Bi3SbS6 in Cmc21 / r²SCAN+rVV10 / energy difference ΔE (non-polar reference minus polar structure): 121 meV atom⁻¹